Calculated properties

Compound, Symmetry, Case, Theory, Remark, Result, experimental value
Ti2PN, Pnma, -, r2SCAN+rVV10, -, magnetic moment 0.00 Bohr magnetons per atom, -
BaPdAl2O5, Cmcm, -, HSE06, -, average volume per atom 14.3 Å³ per atom, -
Cd4Sb2O9, P-3c1, start: r²SCAN, GW (G0W0@r2SCAN), -, calculated electronic band gap 2.49 eV, -
BaCaS2, I41/amd, -, r²SCAN, -, formation energy per atom -2.36 eV atom⁻¹, -
HfFeSi3, Cmmm, -, r²SCAN, -, average volume per atom 14.8 Å³ per atom, -
ThMn4Al8, I4/mmm, -, r²SCAN, -, maximum on-site magnetic moment 2.94 μB; magnetic polarization J 0.00 T; absolute DOS spin polarization at EF 0.00 %; energy of the lowest non-ferromagnetic order relative to the ferromagnetic state -8 meV per magnetic atom, -
inverse spinel magnesium orthotitanate, Imma, -, r²SCAN, -, density ρ 3.56 g/cm^3; decomposition energy (negative if stable) 26 meV/atom; E_coh 5.92 eV atom⁻¹, "Mg2TiO4 (Fd-3m): density 3.52 g/cm³ (single crystal, synthetic octahedral crystals, specific gravity)"
Ca3LaAs3, P213, -, r²SCAN, -, average volume per atom 26.4 Å³ per atom, -
BiMoO4, P21/c, -, r2SCAN+rVV10, -, calculated lowest direct bandgap 0.77 eV, -
Sm2MoMn3Ge4, Pm, (001) surface, r²SCAN, -, E_surf 1.17 J/m², -
Bi3CuO6, P2/m, -, r2SCAN+U+rVV10, -, density ρ 9.10 g/cm^3; decomposition energy (negative if stable) 84 meV/atom, -
KLiMn5Cu2As5, P4/nmm, -, r²SCAN, -, density ρ 5.11 g/cm^3; decomposition energy (negative if stable) 41 meV/atom; E_coh 3.37 eV atom⁻¹; D(EF) 0.29 per eV per atom, -
SrCa3Cr4O8, P4/mmm, -, r2SCAN+U, -, average volume per atom 12.5 Å³ per atom, -
Cs3SiSe3, C2/m, -, r²SCAN, -, average volume per atom 38.7 Å³ per atom, -
W2Ni3Si, P63/mmc, -, r²SCAN, the magnetic order is undecided, magnetic moment 0.26 Bohr magnetons per atom, -
Ba5C2F2, Cm, -, r²SCAN, -, formation energy per atom -1.39 eV atom⁻¹, -
Sr16Cu8O23, P-1, -, r2SCAN+U, -, formation energy per atom -2.37 eV atom⁻¹, -
MnV5Te6, P-31m, -, r2SCAN+rVV10, -, formation energy per atom -0.62 eV atom⁻¹, -
InF2, P2/m, no spin, r2SCAN+rVV10, -, formation energy per atom -2.51 eV atom⁻¹, -
calcium uranate (CaUO4), Pca21, -, r²SCAN, -, magnetic moment 0.00 Bohr magnetons per atom, -
Pt2CoAl, P4/mmm, -, r²SCAN, -, maximum on-site magnetic moment 2.05 μB; magnetic polarization J 0.00 T; absolute DOS spin polarization at EF 0.00 %; energy of the lowest non-ferromagnetic order relative to the ferromagnetic state -161 meV per magnetic atom, -
ZnPdScF7, P21/c, -, r²SCAN, -, average volume per atom 12.9 Å³ per atom, -
Ba3Nb2Mo2O12, Fdd2, -, r²SCAN, -, maximum on-site magnetic moment 0.78 μB; magnetic polarization J 0.00 T; absolute DOS spin polarization at EF 0.00 %; energy of the lowest non-ferromagnetic order relative to the ferromagnetic state -48.7 meV per magnetic atom, -
CdZnSe2, P-4m2, "light: lamp, lifetime: 1, gap: HSE06, bands: semilocal, shift: 0.09", AMSET (on r2SCAN's bands), with an input set by hand, μn in the cell 466.5 cm² V⁻¹ s⁻¹; hole mobility in the cell 33.0 cm² V⁻¹ s⁻¹, -